Within r2SCAN+rVV10, the ligand transfer F* + GaCl3 → Cl* + GaFCl2, which hands Cl to a top Li atom (originally bonded to 5 F) on LiF(100) (1.18 nm² cell) (remark: the product has a lower form) is found to have a Cl-Li distance of the newly formed bond in the product of 2.32 Å.